Relaxed structures from a DFT study of these cases:
- an As vacancy with added F near the interface of Al2O3 on Ga-terminated GaAs(001)
- an As vacancy near the interface of Al2O3 on Ga-terminated GaAs(001)

They can include metastable forms and reference structures, such as a clean host or a free molecule. Learned potentials proposed many of the starting structures, and made any amorphous part.

A periodic cell (Al56As47FGa56H2O95), relaxed in r2SCAN:
257
Lattice="11.3358 0 0 0 11.3358 0 -0.0466 0.1965 31.2178" pbc="T T T"
O 1.705 4.106 0.239
Ga 8.634 8.719 0.155
Ga 2.565 8.852 0.228
Ga 8.137 2.759 0.274
Ga 5.764 5.535 0.34
Ga 0.104 11.279 0.311
Ga 5.235 0.494 0.465
Ga 2.833 2.916 0.958
As 9.778 4.321 1.398
As 1.227 7.189 1.478
As 7.02 7.302 1.506
As 4.064 10.093 1.715
As 9.847 10.091 1.739
As 1.292 1.368 1.917
As 6.911 1.484 1.881
As 4.316 4.466 1.955
Ga 8.404 5.764 2.927
Ga 11.167 2.99 3.003
Ga 2.635 5.862 3.042
Ga 5.55 8.633 3.021
Ga 11.235 8.56 3.051
Ga 8.387 0.065 3.202
Ga 2.721 0.037 3.303
Ga 5.636 2.988 3.333
As 9.77 1.592 4.524
As 1.254 4.383 4.47
As 9.777 7.159 4.459
As 4.083 7.255 4.483
As 4.125 1.542 4.627
As 7.056 4.461 4.581
As 1.243 9.956 4.592
As 6.924 9.996 4.552
Ga 11.168 0.12 5.929
Ga 5.499 5.819 5.912
Ga 11.179 5.777 5.922
Ga 8.353 8.56 5.923
Ga 5.532 0.108 6.003
Ga 2.649 2.974 5.955
Ga 8.381 2.977 5.992
Ga 2.683 8.6 5.993
As 9.743 10.025 7.341
As 1.235 1.532 7.373
As 6.926 1.567 7.397
As 4.081 4.397 7.355
As 9.773 4.39 7.402
As 1.236 7.191 7.388
As 6.9 7.202 7.376
As 4.08 10.038 7.399
Ga 2.651 0.119 8.804
Ga 8.335 0.109 8.765
Ga 11.153 2.943 8.797
Ga 5.462 2.968 8.81
Ga 2.665 5.796 8.796
Ga 8.305 5.78 8.8
Ga 5.475 8.608 8.805
Ga 11.138 8.622 8.801
As 4.052 1.529 10.239
As 9.714 1.522 10.213
As 1.232 4.373 10.177
As 6.854 4.414 10.249
As 9.686 7.216 10.232
As 1.234 10.025 10.236
As 6.901 10.043 10.179
As 4.043 7.227 10.25
Ga 11.169 0.138 11.624
Ga 8.255 2.936 11.604
Ga 2.598 2.965 11.616
Ga 11.145 5.779 11.583
Ga 8.211 8.611 11.648
Ga 5.474 11.389 11.622
Ga 5.451 5.858 11.716
Ga 2.63 8.623 11.72
As 3.998 4.374 13.02
As 9.709 4.351 12.963
As 9.726 9.981 13.02
As 1.181 1.583 13.066
As 6.773 1.552 13.07
As 1.174 7.143 13.084
As 4.067 10.062 13.121
As 6.771 7.359 13.207
Ga 8.547 0.373 14.175
Ga 8.292 5.795 14.289
Ga 2.756 0.318 14.462
Ga 5.223 2.913 14.54
Ga 11.068 2.993 14.487
Ga 2.556 5.663 14.509
Ga 11.129 8.601 14.505
Ga 5.239 8.698 14.845
As 6.814 4.428 15.585
As 1.376 10.042 15.665
As 9.727 7.01 15.849
As 9.662 1.507 15.958
As 1.204 4.231 15.977
As 4.099 1.466 16.129
As 3.784 7.048 16.071
Ga 0.092 0.17 17.036
Ga 7.984 2.972 17.03
Ga 5.623 9.66 17.146
Ga 5.514 5.691 17.202
Ga 0.088 5.907 17.343
Ga 2.349 8.637 17.482
Ga 2.388 2.657 17.571
Ga 8.268 7.671 17.605
F 7.556 9.451 17.586
O 0.765 7.643 17.881
O 6.761 2.044 18.135
H 5.036 4.428 18.061
O 6.711 6.857 18.084
O 1.246 1.172 18.177
O 4.772 8.467 18.397
O 5.012 10.922 18.404
O 8.76 3.707 18.512
O 11.191 10.333 18.487
O 2.785 3.881 18.933
Al 11.066 8.638 18.903
O 11.286 5.048 18.961
O 9.474 7.832 19.041
O 2.437 9.872 19.044
Al 5.672 1.014 19.11
Al 1.212 11.237 19.538
Al 4.184 9.696 19.596
Al 7.654 2.498 19.67
Al 10.118 3.848 19.732
Al 5.855 7.569 19.697
Al 4.475 3.995 19.917
O 4.524 2.04 20.123
Al 1.451 4.682 20.115
O 4.947 5.898 20.053
O 7.027 0.727 20.219
O 9.274 2.296 20.344
O 6.505 3.771 20.27
O 1.947 6.55 20.263
O 0.437 3.116 20.389
O 6.347 9.264 20.433
O 7.363 6.873 20.54
O 0.128 8.6 20.633
Al 8.867 7.702 20.752
O 4.218 8.193 20.837
O 11.066 11.283 20.826
O 2.07 0.865 20.912
O 9.14 4.884 20.924
Al 7.346 5.17 20.927
Al 3.552 6.524 20.969
O 4.358 10.699 21.045
O 3.186 4.558 21.225
O 8.876 9.409 21.17
Al 7.416 10.553 21.162
Al 3.789 0.948 21.384
Al 9.872 1.116 21.393
Al 0.665 7.037 21.423
Al 10.545 9.794 21.629
Al 1.063 2.124 21.688
O 0.395 5.273 21.677
O 9.957 7.128 22.103
Al 5.127 9.277 22.074
O 8.627 0.306 22.222
Al 10.09 5.242 22.443
O 6.859 5.247 22.627
O 10.884 1.818 22.663
O 3.587 6.569 22.832
O 6.539 10.353 22.821
O 2.111 2.859 22.876
Al 2.995 4.468 23.012
O 1.103 7.669 23.028
O 6.087 7.889 23.012
O 4.09 0.866 23.175
O 6.733 2.141 23.248
Al 5.434 6.208 23.325
O 9.094 3.849 23.361
O 3.742 9.384 23.391
O 10.828 9.713 23.362
Al 7.3 3.802 23.565
O 4.662 4.419 23.577
Al 7.709 0.377 23.742
Al 2.704 7.921 23.77
Al 10.712 7.613 23.858
Al 9.921 2.442 24.018
Al 7.151 8.924 24.047
O 10.708 5.82 24.069
O 1.585 0.706 24.228
Al 5.34 1.618 24.171
Al 3.149 10.923 24.235
Al 0.472 10.698 24.485
Al 1.577 2.627 24.605
O 2.097 4.499 24.597
O 8.291 10.216 24.566
O 8.851 7.827 24.69
O 8.804 1.415 24.857
O 1.87 9.691 24.942
O 11.199 3.093 25.012
O 5.288 6.31 25.072
O 6.452 0.541 25.181
O 6.804 4.208 25.195
O 4.625 2.65 25.398
Al 4.988 4.463 25.364
Al 10.901 4.806 25.449
O 2.404 7.208 25.471
Al 9.544 9.412 25.483
O 11.097 8.206 25.58
O 6.126 8.985 25.587
O 10.685 10.807 25.831
O 4.031 11.414 25.753
Al 2.288 5.495 26.046
Al 1.414 8.507 26.194
Al 5.86 7.366 26.319
Al 5.657 10.561 26.309
Al 7.805 1.187 26.41
O 2.037 2.302 26.364
O 9.406 5.145 26.36
Al 3.704 1.707 26.513
Al 8.973 7.134 26.497
Al 7.602 4.595 26.732
O 3.8 4.874 26.673
O 0.663 5.256 26.776
O 7.347 6.536 26.798
O 7.939 2.81 27.063
O 8.917 8.956 27.083
O 6.679 0.181 27.595
O 4.638 7.269 27.59
Al 10.553 11.111 27.559
O 2.097 9.061 27.743
O 9.08 0.7 27.812
Al 0.873 2.333 27.756
O 4.802 9.888 27.778
O 6.088 4.558 27.851
O 0.707 0.592 28.039
O 10.685 3.189 28.009
O 9.939 6.947 28.005
O 4.349 1.678 28.135
Al 10.403 5.207 28.118
Al 4.545 5.569 28.273
Al 3.753 8.577 28.374
Al 9.027 2.683 28.451
O 11.015 9.738 28.544
Al 4.852 11.342 28.73
O 8.658 4.541 28.803
Al 9.665 8.58 28.762
Al 1.434 10.392 28.919
O 1.882 2.886 29.094
O 3.076 5.419 29.151
Al 7.698 11.478 29.2
Al 6.983 4.909 29.33
O 3.041 11.323 29.282
Al 3.155 1.755 29.478
O 0.113 5.395 29.59
O 8.408 9.858 29.706
Al 1.728 4.615 29.782
O 5.718 6.099 29.754
O 8.281 1.869 29.891
O 3.515 8.533 30.057
O 6.002 11.476 30.069
H 10.743 0.979 30.399
O 9.766 7.749 30.48
O 1.179 10.19 30.712
O 3.929 2.008 31.023
O 6.882 4.251 30.955
Ga 10.844 6.284 31.142

A periodic cell (Al56As47FGa56H2O95), relaxed in r2SCAN:
257
Lattice="11.3358 0 0 0 11.3358 0 -0.0466 0.1965 31.2178" pbc="T T T"
O 1.723 4.103 0.246
Ga 8.639 8.706 0.165
Ga 2.556 8.832 0.238
Ga 8.142 2.746 0.274
Ga 5.768 5.507 0.339
Ga 0.102 11.262 0.32
Ga 5.243 0.477 0.487
Ga 2.838 2.909 0.983
As 9.787 4.3 1.394
As 1.234 7.164 1.482
As 7.032 7.274 1.494
As 4.074 10.066 1.712
As 9.859 10.068 1.748
As 1.303 1.346 1.916
As 6.931 1.465 1.884
As 4.335 4.448 1.968
Ga 8.421 5.743 2.927
Ga 11.182 2.968 3.006
Ga 5.571 8.607 3.015
Ga 2.655 5.845 3.053
Ga 11.256 8.538 3.062
Ga 8.405 0.045 3.213
Ga 5.66 2.967 3.344
Ga 2.741 11.352 3.302
As 9.8 1.567 4.522
As 1.28 4.354 4.466
As 9.803 7.129 4.456
As 4.117 7.234 4.479
As 6.948 9.96 4.548
As 4.152 1.511 4.624
As 7.09 4.438 4.581
As 1.276 9.932 4.594
Ga 11.204 0.097 5.931
Ga 11.211 5.748 5.921
Ga 5.539 5.802 5.91
Ga 8.392 8.535 5.926
Ga 5.556 0.069 6.001
Ga 2.679 2.943 5.955
Ga 8.422 2.956 5.992
Ga 2.728 8.579 5.994
As 4.13 4.364 7.333
As 9.797 9.994 7.337
As 1.272 1.502 7.377
As 6.984 1.511 7.365
As 9.82 4.358 7.405
As 1.285 7.161 7.368
As 6.945 7.179 7.377
As 4.108 10.015 7.416
Ga 2.66 0.081 8.837
Ga 8.394 0.077 8.768
Ga 5.523 2.91 8.754
Ga 11.193 2.905 8.813
Ga 2.713 5.762 8.769
Ga 8.36 5.76 8.801
Ga 5.543 8.605 8.809
Ga 11.215 8.599 8.795
As 4.12 1.496 10.198
As 9.779 1.465 10.234
As 1.296 4.339 10.163
As 6.943 4.301 10.185
As 4.091 7.203 10.203
As 9.767 7.208 10.209
As 6.983 10.025 10.194
As 1.23 10.011 10.3
Ga 5.513 5.741 11.544
Ga 5.574 0.093 11.611
Ga 2.663 2.901 11.575
Ga 8.319 2.85 11.633
Ga 11.22 5.771 11.554
Ga 2.7 8.604 11.698
Ga 8.386 8.653 11.665
Ga 11.092 11.394 11.781
As 9.84 4.284 12.917
As 4.035 4.378 12.931
As 6.927 7.158 12.933
As 1.306 1.502 13.057
As 6.886 1.496 13.12
As 1.213 7.165 13.066
As 4.217 10.018 13.07
As 9.558 10.086 13.294
Ga 8.408 5.726 14.204
Ga 11.205 2.937 14.441
Ga 5.37 2.977 14.367
Ga 2.66 5.702 14.43
Ga 2.849 0.175 14.45
Ga 5.455 8.38 14.464
Ga 11.212 8.709 14.473
Ga 7.893 0.101 14.98
As 6.941 4.42 15.561
F 6.763 9.037 15.588
As 9.814 1.495 15.848
As 9.867 6.972 15.766
As 1.536 9.984 15.781
As 1.323 4.261 15.935
As 3.93 7.126 15.897
As 4.099 1.646 15.996
Ga 8.267 2.996 16.93
Ga 0.186 0.202 17.002
Ga 6.075 0.459 16.965
Ga 5.551 5.748 17.026
Ga 0.229 5.941 17.323
Ga 8.366 7.43 17.496
Ga 2.383 2.714 17.604
Ga 2.671 8.583 17.646
O 7.003 1.905 17.91
O 0.932 7.656 17.895
O 6.668 7.054 17.959
H 5.028 4.673 18.063
O 1.287 1.234 18.203
O 8.733 3.833 18.485
O 11.204 10.366 18.452
O 5.05 11.135 18.453
O 4.368 8.338 18.585
Al 11.152 8.66 18.834
O 11.299 5.097 18.944
O 9.506 7.859 18.936
O 2.814 3.919 18.973
O 2.421 10.006 19.15
Al 7.584 2.48 19.521
Al 5.841 7.589 19.543
Al 1.173 11.277 19.546
Al 10.081 3.902 19.697
Al 4.143 9.729 19.683
Al 5.318 0.787 19.848
Al 4.419 4.068 20.02
O 6.441 3.801 20.12
Al 1.431 4.748 20.133
O 4.942 6.047 20.198
O 6.993 0.77 20.28
O 9.195 2.324 20.27
O 1.916 6.609 20.286
O 0.386 3.174 20.375
O 7.376 6.899 20.406
O 6.146 9.282 20.391
O 4.409 2.207 20.482
O 0.044 8.613 20.608
Al 8.905 7.677 20.655
Al 7.29 5.194 20.844
O 10.954 11.304 20.775
O 9.1 4.925 20.901
O 1.924 0.878 20.998
Al 3.502 6.703 21.025
O 4.396 11.033 20.981
O 3.915 8.446 21.097
O 8.788 9.382 21.092
Al 7.371 10.522 21.17
Al 9.78 1.148 21.341
O 3.123 4.642 21.256
Al 0.624 7.081 21.425
Al 10.452 9.824 21.588
Al 3.535 1.126 21.651
Al 0.954 2.195 21.687
O 0.357 5.308 21.677
O 9.921 7.15 22.088
O 8.6 0.265 22.21
Al 5.083 9.249 22.207
Al 10.044 5.265 22.427
O 10.798 1.851 22.626
O 6.799 5.226 22.551
O 2.14 2.812 22.847
O 6.499 10.333 22.802
O 3.565 6.587 22.891
Al 2.973 4.497 23.022
O 1.078 7.699 23.031
O 6.076 7.871 23.021
O 6.697 2.13 23.248
O 4.028 0.853 23.336
O 9.052 3.865 23.338
Al 5.403 6.189 23.32
O 10.778 9.715 23.323
Al 7.261 3.807 23.526
O 3.753 9.429 23.534
O 4.635 4.404 23.596
Al 7.683 0.362 23.738
Al 10.681 7.634 23.839
Al 2.674 7.947 23.798
Al 9.872 2.46 24.01
O 10.667 5.84 24.055
Al 7.164 8.865 24.085
Al 5.339 1.622 24.232
O 1.524 0.71 24.267
Al 3.1 10.924 24.381
Al 0.408 10.693 24.469
Al 1.555 2.613 24.612
O 2.049 4.486 24.579
O 8.265 10.203 24.552
O 8.789 7.822 24.688
O 8.776 1.405 24.839
O 11.173 3.099 24.98
O 1.8 9.696 24.975
O 5.294 6.303 25.072
O 6.431 0.512 25.184
O 6.809 4.22 25.166
Al 4.995 4.466 25.387
Al 10.88 4.815 25.427
O 4.654 2.654 25.462
O 2.355 7.209 25.48
Al 9.5 9.404 25.503
O 11.042 8.202 25.571
O 6.118 8.971 25.605
O 10.634 10.799 25.825
O 4 11.419 25.868
Al 2.257 5.489 26.039
Al 1.357 8.494 26.219
O 9.39 5.144 26.343
Al 5.848 7.351 26.335
Al 5.648 10.544 26.347
Al 7.795 1.167 26.412
O 2.03 2.321 26.373
Al 8.955 7.116 26.506
Al 3.702 1.738 26.574
Al 7.597 4.583 26.722
O 3.771 4.873 26.653
O 0.635 5.253 26.76
O 7.332 6.522 26.814
O 7.925 2.796 27.041
O 8.879 8.934 27.092
O 4.615 7.253 27.587
Al 10.543 11.108 27.556
O 6.678 11.505 27.596
O 2.083 9.047 27.749
O 9.074 0.698 27.8
Al 0.862 2.323 27.769
O 6.055 4.54 27.814
O 4.808 9.863 27.818
O 0.701 0.578 28.026
O 10.67 3.179 27.996
O 9.936 6.937 28
Al 10.391 5.194 28.113
O 4.344 1.685 28.192
Al 4.512 5.554 28.267
Al 9.011 2.667 28.436
Al 3.738 8.557 28.385
O 11.002 9.721 28.519
O 8.625 4.528 28.763
Al 9.65 8.569 28.77
Al 4.821 11.326 28.762
Al 1.419 10.374 28.925
O 1.863 2.866 29.113
O 3.023 5.417 29.108
Al 7.683 11.467 29.212
Al 6.948 4.873 29.307
O 3.019 11.311 29.291
Al 3.135 1.741 29.52
O 0.089 5.367 29.592
O 5.676 6.048 29.743
O 8.409 9.851 29.709
Al 1.708 4.602 29.79
O 8.271 1.857 29.879
O 3.5 8.51 30.063
O 5.996 11.46 30.077
H 10.745 0.956 30.397
O 9.766 7.738 30.475
O 1.163 10.161 30.709
O 6.882 4.228 30.937
O 3.928 1.988 31.049
Ga 10.839 6.271 31.151

A periodic cell (Al56As47FGa56H2O95), relaxed in r2SCAN:
257
Lattice="11.3358 0 0 0 11.3358 0 -0.0466 0.1965 31.2178" pbc="T T T"
Ga 8.658 8.707 0.167
Ga 2.562 8.829 0.236
Ga 8.157 2.75 0.264
O 1.723 4.097 0.267
Ga 5.787 5.512 0.333
Ga 0.121 11.262 0.313
Ga 5.264 0.48 0.495
Ga 2.861 2.913 0.989
As 9.814 4.295 1.378
As 1.259 7.156 1.47
As 7.066 7.27 1.483
As 4.103 10.059 1.697
As 9.895 10.062 1.738
As 1.339 1.334 1.908
As 6.966 1.461 1.875
As 4.369 4.446 1.959
Ga 8.466 5.743 2.91
Ga 11.225 2.97 2.977
Ga 2.697 5.85 3.031
Ga 11.302 8.539 3.046
Ga 5.616 8.613 2.99
Ga 8.452 0.046 3.191
Ga 5.708 2.971 3.327
Ga 2.79 11.35 3.288
As 1.337 4.348 4.433
As 9.861 7.125 4.433
As 4.18 7.232 4.441
As 9.856 1.561 4.487
As 7.008 9.957 4.522
As 4.213 1.508 4.601
As 7.148 4.435 4.558
As 1.335 9.923 4.573
Ga 11.27 0.101 5.891
Ga 2.75 2.95 5.919
Ga 11.286 5.749 5.886
Ga 5.609 5.813 5.872
Ga 8.461 8.535 5.896
Ga 5.638 0.078 5.969
Ga 8.493 2.948 5.953
Ga 2.811 8.579 5.954
As 1.348 1.502 7.324
As 7.064 1.52 7.34
As 9.906 4.34 7.349
As 4.21 4.377 7.288
As 1.389 7.15 7.321
As 7.028 7.17 7.342
As 9.876 9.993 7.296
As 4.211 10.003 7.365
Ga 2.77 0.085 8.745
Ga 8.483 0.077 8.727
Ga 5.619 2.954 8.713
Ga 8.454 5.731 8.738
Ga 2.814 5.764 8.742
Ga -0.008 8.6 8.719
Ga 11.291 2.913 8.765
Ga 5.645 8.606 8.775
As 4.191 1.535 10.098
As 1.402 4.332 10.129
As 9.92 7.145 10.092
As 9.878 1.48 10.174
As 7.044 4.324 10.173
As 4.211 7.192 10.176
As 1.379 10.003 10.197
As 7.088 10.02 10.154
Ga 5.631 0.148 11.485
Ga 2.772 2.908 11.548
Ga -0.004 5.746 11.532
Ga 8.552 8.56 11.503
Ga 11.3 0.098 11.625
Ga 8.434 2.861 11.599
Ga 5.642 5.784 11.574
Ga 2.813 8.593 11.642
As 4.184 4.338 12.912
As 9.942 4.277 12.912
As 7.119 7.212 12.927
As 4.301 10.078 12.939
As 1.394 1.526 13.033
As 6.985 1.467 13.032
As 1.35 7.142 13.027
As 9.886 9.969 12.999
Ga 8.556 5.74 14.227
Ga 6.111 9.041 14.29
Ga 2.93 0.157 14.374
Ga 5.54 2.96 14.368
Ga 2.826 5.716 14.387
Ga 8.034 10.937 14.354
Ga 11.222 2.871 14.47
Ga 0.041 8.676 14.452
As 4.406 7.265 15.478
As 7.088 4.401 15.574
As 9.742 1.239 15.718
As 9.903 7.088 15.797
As 1.677 9.979 15.769
As 4.116 1.677 15.937
As 1.351 4.342 15.931
Ga 8.279 2.794 16.883
Ga 5.663 5.824 16.931
F 6.769 10.468 16.901
Ga 0.209 0.137 16.976
Ga 3.026 8.243 17.173
Ga 5.698 0.511 17.32
Ga 0.236 6.058 17.364
Ga 2.355 2.766 17.581
Ga 8.42 7.451 17.615
O 1.268 7.65 17.85
O 6.93 1.84 17.904
H 4.88 4.883 17.89
O 6.645 7.16 17.951
O 1.258 1.288 18.167
O 8.716 3.692 18.425
O 11.236 10.385 18.451
O 4.257 8.434 18.59
O 4.618 11.28 18.734
O 11.279 5.087 18.912
O 2.821 3.882 19.016
O 9.517 7.587 19.007
Al 0.734 8.91 19.008
Al 7.488 2.456 19.508
Al 5.772 7.647 19.547
O 2.12 10.008 19.473
Al 1.026 0.134 19.601
Al 9.995 3.912 19.675
Al 3.881 9.757 19.767
O 6.335 3.809 20.066
Al 4.342 4.047 20.121
Al 1.35 4.759 20.133
Al 5.148 0.768 20.166
O 4.849 6.053 20.19
O 6.866 0.751 20.305
O 1.82 6.617 20.317
O 9.055 2.363 20.355
O 0.283 3.177 20.35
O 6.033 9.327 20.428
O 7.255 6.932 20.451
Al 8.858 7.628 20.621
O 0.064 8.618 20.64
O 4.33 2.238 20.755
Al 7.179 5.215 20.821
O 10.841 11.344 20.758
O 9.001 4.955 20.866
O 1.805 0.984 21.032
Al 3.418 6.69 21.048
O 3.815 8.432 21.12
O 8.733 9.349 21.064
Al 7.319 10.484 21.177
O 4.201 11.001 21.223
O 3.025 4.664 21.295
Al 9.681 1.166 21.372
Al 0.511 7.062 21.464
Al 10.399 9.811 21.533
Al 0.844 2.286 21.718
O 0.274 5.266 21.686
Al 3.335 1.207 21.862
O 9.891 7.141 22.081
O 8.523 0.24 22.214
Al 4.976 9.3 22.219
Al 9.954 5.255 22.419
O 6.706 5.207 22.535
O 10.718 1.872 22.644
O 6.441 10.33 22.829
O 2.119 2.78 22.866
O 3.502 6.567 22.923
O 5.988 7.883 23.03
Al 2.923 4.519 23.064
O 1.015 7.658 23.071
O 6.636 2.119 23.26
O 8.981 3.862 23.324
Al 5.347 6.201 23.336
O 10.727 9.716 23.289
O 3.947 0.864 23.486
Al 7.192 3.8 23.515
O 4.577 4.386 23.635
O 3.681 9.412 23.592
Al 7.619 0.346 23.746
Al 10.611 7.623 23.849
Al 2.608 7.931 23.824
Al 9.802 2.473 24.033
O 10.593 5.823 24.051
Al 7.091 8.873 24.076
O 1.456 0.7 24.292
Al 5.304 1.631 24.285
Al 0.339 10.676 24.456
Al 3.042 10.898 24.471
Al 1.505 2.585 24.646
O 1.975 4.475 24.596
O 8.207 10.195 24.566
O 8.742 7.816 24.684
O 8.718 1.396 24.84
O 11.123 3.09 24.991
O 1.721 9.693 25.019
O 5.265 6.294 25.089
O 6.383 0.501 25.209
O 6.781 4.217 25.163
Al 4.971 4.463 25.419
Al 10.856 4.814 25.425
O 4.652 2.655 25.533
O 2.302 7.2 25.507
Al 9.436 9.394 25.512
O 10.979 8.182 25.587
O 6.077 8.963 25.62
O 10.572 10.786 25.818
O 3.949 11.393 25.955
Al 2.218 5.481 26.057
O 9.366 5.133 26.345
Al 5.828 7.344 26.347
Al 1.294 8.479 26.25
Al 7.761 1.156 26.421
O 2.006 2.315 26.395
Al 5.618 10.53 26.376
Al 8.937 7.103 26.508
Al 3.679 1.731 26.617
Al 7.578 4.576 26.715
O 3.73 4.871 26.666
O 0.597 5.249 26.773
O 7.312 6.509 26.819
O 7.903 2.789 27.042
O 8.836 8.916 27.104
Al 10.519 11.097 27.548
O 4.593 7.238 27.595
O 6.659 11.497 27.612
O 9.054 0.69 27.802
Al 0.842 2.306 27.794
O 6.032 4.53 27.808
O 2.068 9.028 27.765
O 4.81 9.842 27.858
O 0.681 0.56 28.023
O 10.656 3.166 28.004
O 9.918 6.924 28.004
Al 10.38 5.184 28.114
O 4.335 1.685 28.229
Al 4.493 5.545 28.276
Al 8.995 2.659 28.433
Al 3.725 8.542 28.397
O 10.988 9.703 28.499
O 8.613 4.518 28.762
Al 9.633 8.557 28.768
Al 4.813 11.318 28.782
Al 1.403 10.361 28.92
O 1.844 2.844 29.139
O 3.017 5.391 29.133
Al 7.678 11.46 29.218
Al 6.937 4.864 29.297
O 3.003 11.3 29.302
Al 3.124 1.726 29.547
O 0.085 5.353 29.593
O 5.674 6.043 29.738
O 8.411 9.848 29.715
Al 1.697 4.584 29.809
O 8.269 1.851 29.88
O 3.506 8.481 30.076
O 5.999 11.453 30.088
H 10.766 0.967 30.397
O 9.777 7.736 30.473
O 1.154 10.14 30.702
O 6.889 4.226 30.931
O 3.941 1.983 31.061
Ga 10.847 6.273 31.145
